With DFT-PBEsol, we obtain for Ni2CuAl3 (space group Pm) (+1.5% biaxial strain in the (100) plane) a volume of 12.8 Å³/atom. Calculations on orthorhombic Zn5MgO6 (space group #21) (uniaxially strained by -3% along [001]) with SevenNet-0 (machine-learned potential) yield an energy relative to the unstrained cell of 1.668 meV/atom and a uniaxial stress, positive in tension of -1.352 GPa. With DFT (LDA), we obtain for hexagonal Ru9Re (space group #187) (biaxially strained by +1% in the (0001) plane) a lattice constant a of 2.706 Å, a lattice constant c of 21.01 Å, a density of 13.65 g/cm³, a mean distance to the nearest neighbour of 2.614 Å, a shortest distance from Re to its first shell of neighbours of 2.638 Å and a longest distance from Re to its first shell of neighbours of 2.706 Å. With DFT-PBEsol, we obtain for tetragonal RuTiBa2O6 (space group #123) (biaxially strained by -1% in the (001) plane) a volume of 12.4 Å³/atom.